When CdZn5S4Se2 [No. 156] (+1.6% uniaxial strain along [1-100]) is calculated with HSE06@PBE, the calculated smallest direct gap is 2.213 eV.
We ran PET-OMat-S (machine-learned potential) on Ga2PSb [P3m1] (on the lattice of Ga2AsSb) and found that its lowest optical phonon at the zone centre (negative if imaginary) is 54.69 cm⁻¹.